Computed values

| Formula | Space group | System | Functional | Remark | Result |
|---|---|---|---|---|---|
| monoclinic zirconia | P2₁/c | S dopant on an O site, charge -1, spin 1/2, on the O site with 3 Zr at a mean 2.09 Å, about C1 symmetry, nucleus: Zr with 7 O at 2.03 to 2.32 Å, 4.0 Å from the atom with the most spin | HSE06 | hardly checked against measurements for such a metal; much of the isotropic part may be the PAW potential's error; the isotropic part is numerically unsure by about 3 MHz; the orbital term is left out, and may be large; the isotropic part lacks core polarization | ⁹¹Zr isotropic hyperfine coupling constant 3.65 MHz |
| short-circuited TaN(111)/Hf₀.₅Zr₀.₅O₂(001)/TaN(111) capacitor with a polar Pca2_1 film and Ta-terminated electrodes | - | NaCl-type TaN strained onto a cation-ordered film of 10 cation planes, sharp-interface monodomain model, polarization relative to the cubic CaF₂-type structure | r2SCAN+rVV10 | not checked against measurements | mean cation–anion relative polar displacement along the plane normal in the bulk 0.29 Å |
| cleavage of AlH₃I* into AlH₂I* and H* on Al/Cu-terminated η2-CuAl(001) (setting with b shortest and a longest) | - | - | RPBE//rev-vdW-DF2 | this method puts whole depositions too far uphill | reaction energy for separately adsorbed reactants and products 0.20 eV |
| diamond cubic Si | Fd-3m | S on Si's site next to Sb on Si's site, charge 0, spin 1/2, about C3v symmetry, nucleus: Si with 4 Si at 2.34 to 2.36 Å, 5.83 Å from the atom with the most spin, mean of 3 alike | HSE06 | the cell is far too small for this state | local spin population from Voronoi analysis 0.005 electrons; site-projected net spin of s character (PAW sphere) 0.002 electrons; Np↑ − Np↓ in the atom's PAW sphere 0.001 electrons |